Simulation summary

Within WC, WMoS2Se2 (#156) (at 0.5 GPa) is found to have an electron band mass of 0.52 m_e.